{"compound": "PSe", "space_group": "C2/m", "method": "r2SCAN+rVV10", "rms displacement along one axis at 298 K (P) [Å]": 0.130, "rms displacement along one axis at 298 K (Se) [Å]": 0.149}
{"compound": "BeHgS2", "space_group": "I-42d", "method": "DFT (r2SCAN)", "field gradient Vzz (Hg) [×10²¹ V/m²]": 13.7, "field gradient's asymmetry (Hg)": 0.00, "quadrupole coupling size (Hg) [MHz]": 129, "highest NQR line (Hg) [MHz]": 64.3}
{"compound": "Zr3IrPd2", "space_group": "Cmmm", "system": "193Ir Mössbauer spectrum", "method": "DFT (r2SCAN)", "quadrupole splitting (Ir) [mm/s]": 0.43, "field gradient Vzz (Ir) [×10²¹ V/m²]": 2.62, "field gradient's asymmetry (Ir)": 0.67}
{"compound": "monoclinic hafnium dioxide", "space_group": "P21/c", "system": "Hf-site Bi, under the most favorable growth conditions for the defect", "method": "r2SCAN with HSE06 band edges", "remark": "further charges may be stable", "formation energy with Fermi level at valence band top (charge +1) [eV]": -0.54, "formation energy with Fermi level at valence band top (charge 0) [eV]": 1.53, "formation energy with Fermi level at valence band top (charge -1) [eV]": 3.52}
{"compound": "VMn3O8", "space_group": "Cmc21", "method": "r2SCAN+U", "rms displacement at 298 K (Mn, a) [Å]": 0.054, "rms displacement at 298 K (Mn, b) [Å]": 0.054, "rms displacement at 298 K (Mn, c) [Å]": 0.063, "rms displacement at 298 K (V, a) [Å]": 0.067, "rms displacement at 298 K (V, b) [Å]": 0.061, "rms displacement at 298 K (V, c) [Å]": 0.057}
{"compound": "vertical WSTe/lead iodide heterostructure of monolayers", "method": "HSE06 with a spin-orbit shift", "calculated lower sheet's gap [eV]": 2.450, "calculated upper sheet's gap [eV]": 1.649}
{"compound": "titanium nitride (100)/bismuth oxyiodide monolayer junction", "method": "r2SCAN+rVV10 with HSE06 band edges", "remark": "this method failed a lab check: a barrier's change between two contacts, against spectra", "electron barrier [eV]": -0.886}
{"compound": "IrMgO4", "space_group": "Pnc2", "method": "DFT (r2SCAN)", "rms displacement along one axis at 298 K (Mg) [Å]": 0.072, "rms displacement along one axis at 298 K (Ir) [Å]": 0.049, "rms displacement along one axis at 298 K (O) [Å]": 0.071}
{"compound": "IrGaBaO6", "space_group": "P312", "method": "DFT (r2SCAN)", "calculated band gap with spin-orbit coupling [eV]": 0.33}
{"compound": "Ag2SrSiSe3S", "space_group": "P1", "method": "r2SCAN+rVV10", "rms displacement at 298 K (S, a) [Å]": 0.098, "rms displacement at 298 K (S, b) [Å]": 0.116, "rms displacement at 298 K (S, c) [Å]": 0.127}
{"compound": "ZnSi0.125Sn0.875P2", "space_group": "I-42d", "system": "random solid solution", "method": "hybrid DFT (HSE06)", "calculated gap bowing [eV]": 0.66}
{"compound": "Ba4OCl6", "space_group": "P63mc", "system": "electrons", "method": "HSE06+SOC", "Seebeck coefficient at 300 K (doping 1e+20 per cm³) [μV/K]": -70}